Simulation summary

formula  space group  theory  result
GaRhHf4  #123  r2SCAN meta-GGA  density 12.82 g/cm^3; mean nearest-neighbour (NN) spacing 2.862 Å; unit cell dimension a 3.271 Å; c 10.74 Å; mean bond length between the Ga site and its 12 nearest neighbours 3.017 Å
ZnNiMg  #74  r2SCAN meta-GGA  density 5.806 g/cm^3; mean nearest-neighbour (NN) spacing 2.564 Å; unit cell dimension a 4.920 Å; lattice parameter b 5.084 Å; c 6.786 Å; mean bond length between the Ni site and its 12 nearest neighbours 2.677 Å